Simulation summary

rhombohedral CdMnTe2 [No. 160] (ε_[11-20] = -2.25%, uniaxial) was studied in DFT-PBE (remark: not the ground state), where its total magnetic moment per atom equals 1.25 Bohr magnetons per atom.

Within WC, rhombohedral FeLa2O6Sc [No. 148] is found to have a total magnetic moment per atom of 0.49 Bohr magnetons per atom.

Within DFT-PBEsol, Fe2RhCo [Cmmm] is found to have a total magnetic moment per atom of 2.12 Bohr magnetons per atom.

Within rSCAN, hexagonal C4Hf6SiV [No. 187] (lattice parameters set to Ti6VSiC4 values) is found to have a total magnetic moment per atom of 0.10 Bohr magnetons per atom.

Within DFT-PBEsol, cubic CoTi [No. 221] (remark: doubtful) is found to have a total magnetic moment per atom of 0.35 Bohr magnetons per atom.

Within PBE+U, a 2D slab of Br3V (+1% equibiaxial in-plane strain) is found to have a total magnetic moment per atom of 0.50 Bohr magnetons per atom.

Within optB86b-vdW, ReNi2Si [Fm-3m] (on the lattice of MnNi2Si) (remark: doubtful) is found to have a total magnetic moment per atom of 0.00 Bohr magnetons per atom.

Within BLYP, tetragonal FeNi6Pt [No. 123] is found to have a total magnetic moment per atom of 0.86 Bohr magnetons per atom.

Within DFT-PBEsol, MnFe3Pd2Pt2 [P4mm] is found to have a total magnetic moment per atom of 1.78 Bohr magnetons per atom.

rhombohedral Bi2MnTe4 [No. 166] (ε_[11-20] = +3%, uniaxial) was studied in PBE+D3(BJ) (remark: not the ground state), where its total magnetic moment per atom equals 0.71 Bohr magnetons per atom.

Within HSEsol, Cd2MnZnTe4 [Cm] is found to have a total magnetic moment per atom of 0.62 Bohr magnetons per atom.

Within DFT-PBE, VReS2Te2 [P-6m2] is found to have a total magnetic moment per atom of 0.14 Bohr magnetons per atom.

trigonal CMo2N3Ti2 [No. 156] was studied in rSCAN (remark: doubtful), where its total magnetic moment per atom equals 0.19 Bohr magnetons per atom.

Within DFT-PBE, MnBiFe2O6 [R3] (at 3 GPa) is found to have a total magnetic moment per atom of 0.34 Bohr magnetons per atom.

Within DFT-PBEsol, monoclinic Fe4Ni5Pt [No. 10] (biaxial ε∥ = -3%, (100) plane) is found to have a total magnetic moment per atom of 1.40 Bohr magnetons per atom.

Within AM05+U, Ba2CoVO6 [Pmm2] is found to have a total magnetic moment per atom of 0.32 Bohr magnetons per atom.

corundum-type V2O3 [R-3c] (+2% uniaxial strain along [1-100], other dimensions held) was studied in DFT-PBE, where its total magnetic moment per atom equals 0.00 Bohr magnetons per atom.

Within PW91, trigonal MoSb2W [No. 164] is found to have a total magnetic moment per atom of 0.00 Bohr magnetons per atom.

Within DFT (r2SCAN), orthorhombic CrF6KZn [No. 74] is found to have a total magnetic moment per atom of 0.33 Bohr magnetons per atom.

A sheet of MnBi2S4 (-0.5% biaxial strain in its plane) was studied in AM05, where its total magnetic moment per atom equals 0.71 Bohr magnetons per atom.

Within DFT-PBEsol, rhombohedral CdMn4S5 [No. 166] (biaxial ε∥ = -0.75%, (0001) plane) is found to have a total magnetic moment per atom of 1.68 Bohr magnetons per atom.

TiVS4 [P-3m1] was studied in DFT-PBE, where its total magnetic moment per atom equals 0.08 Bohr magnetons per atom.

Within AM05, hcp Co [No. 194] (biaxial ε∥ = +1.6%, (0001) plane) is found to have a total magnetic moment per atom of 1.54 Bohr magnetons per atom. Experimentally, unstrained Co (P63/mmc) has a saturation moment per atom of 1.7 μB (bulk).

Within DFT-PBE, Zn2FeSi [Fm-3m] (at 12 GPa) is found to have a total magnetic moment per atom of 0.37 Bohr magnetons per atom.

tetragonal Fe2MnPd3 [No. 123] (applied [001]–[100] shear of +1.5%) was studied in DFT-PBE, where its total magnetic moment per atom equals 1.83 Bohr magnetons per atom.

Within WC, a 2D slab of CoNiO4 (uniaxial strain εxx = -2%, x ∥ shortest lattice vector) is found to have a total magnetic moment per atom of 0.16 Bohr magnetons per atom.

Within r²SCAN+rVV10, tetragonal CdCu2O6Sn3 [No. 99] is found to have a total magnetic moment per atom of 0.03 Bohr magnetons per atom.

Within DFT-PBE, rhombohedral CrHfNO [No. 160] (lattice parameters set to HfTiNO values) is found to have a total magnetic moment per atom of 0.46 Bohr magnetons per atom.

Within DFT (r2SCAN), tetragonal LaMnRuSi2 [No. 119] (ε_[100] = +1.5%, uniaxial) is found to have a total magnetic moment per atom of 0.53 Bohr magnetons per atom.

tetragonal As4Co4V5 [No. 87] was studied in DFT-PBE, where its total magnetic moment per atom equals 0.00 Bohr magnetons per atom.

Within PBE+D3(BJ), W3ReS8 [P-6m2] (at 0.5 GPa) is found to have a total magnetic moment per atom of 0.03 Bohr magnetons per atom.

trigonal Co3Mn2Pd [No. 156] (applied [0001]–[11-20] shear of +2.25%) was studied in DFT (r2SCAN), where its total magnetic moment per atom equals 1.60 Bohr magnetons per atom.